Calculated properties

KGe3As3 (Pnma) by r2SCAN -> minimum anti-site pair energy 0.35 eV
tetragonal YZr₂Ga (P4/mmm, tetragonal) by r2SCAN (remark: with most of the surface rearranged) -> Wulff-averaged surface energy 1.37 J m-2, area fraction of the dominant facet family in the Wulff shape 27 %, Wulff shape flatness 1.08, elongation of the Wulff shape 1, sphericity of the Wulff shape 0.97, E_form (5 nm NP) 0.013 eV/atom
orthorhombic Ho₄O₄S₃(100) (Amm2, orthorhombic), against: Si by HSE06, as a correction to r2SCAN+rVV10 (remark: a learned potential puts a cut that couldn't be used 0.09 J/m² lower; 4f levels left out) -> HSE06 ionization potential 5.65 eV, depth of the HSE06 conduction band minimum below the vacuum level 2.63 eV
trigonal CsSc₃Te₄ (P-3m1, trigonal) by r2SCAN -> shear modulus μ 23 GPa, E 59 GPa
hexagonal Mg₄NiRh(20-23) (P6₂22, hexagonal), spin-paired calculation by r2SCAN+rVV10 -> E_vac − E_F 3.8 eV
cubic InGa₇Sb₈ (F-43m, cubic), Ni replacing Ga (Ni_{Ga}) by the study of a defect (r2SCAN+rVV10, against HSE06's band edges) -> E_f(defect) at E_F = (E_V + E_C)/2 for the most favorable chemical potentials 1.30 eV, formation energy of the defect on its preferred site (Fermi level at midgap, most favourable chemical potentials) 1.30 eV
CaV2O6 (C2/m) by r2SCAN -> theoretical density 3.58 g/cm3, formation energy with respect to competing phases 6 meV per atom, atomisation energy per atom 5.96 eV/atom
hexagonal Ba₂RhZn (P6₃/mmc, hexagonal) by r2SCAN+rVV10 (remark: the magnetic order is undecided) -> site magnetic moment (max.) 0.04 Bohr magnetons, net magnetization 0.05 T, magnitude of the spin polarization at the Fermi level 12 %
CdGa4Sb4S (R3m) by HSE06+D3 -> magnetic moment per atom 0.0 μB per atom
NbTe16Se7O56 (Cm) by HSE06+D3 -> formation energy from the elements -0.9 eV/atom
trigonal Co₂GaGe₂ (P-3m1, trigonal) by r2SCAN -> atomic volume 13 Å3/atom
AcN (P63mc) by HSE06 -> calculated band gap 0.8 eV
rhombohedral SmTh₃N₄ (R-3m, rhombohedral), neutral N vacancy defect (Vac_{N}), N-rich conditions by r2SCAN -> E_form 4.2 eV
orthorhombic Ca₂BiVO₆ (Cmc2₁, orthorhombic), N replacing O (N_{O}) by the study of a defect (r2SCAN, against HSE06's band edges, with one trapped carrier's self-interaction removed) -> E_f(defect) at E_F = (E_V + E_C)/2 for the most favorable chemical potentials 2.70 eV
trigonal Fe₂Co₃Si(0001) (P-3m1, trigonal), slab: large by r2SCAN -> O adsorption energy (r2SCAN) -0.346 eV
arsenopyrite-type RuSbTe by r2SCANh -> calculated band gap 1.1 eV [lab value: band gap 0.5 eV]